DFT results

r2SCAN run on cubic Cd6Si2NF in Fm-3m finished: formation energy = 0.26 eV/atom